{"compound": "•As(Ga2As) dangling bond near the Al2O3/GaAs(001) interface with As termination", "system": "1.2 Å into the GaAs from interface 1, the upper As-terminated (001) face of GaAs against Al2O3, total charge 0, reaction: among the atoms of As• + HCl, a step that breaks Cl-H and forms As-H", "method": "LC-ωPBE", "remark": "one path at one site in one model; not checked against measurements", "energy of the initial state relative to the neutral passivated site alone and a free H atom [eV]": -1.06, "energy of the final state relative to the neutral passivated site alone and a free H atom [eV]": -3.23}